Simulation summary

* PtAuIn2 [P-3m1]: rSCAN computed electronic band gap 0.00 eV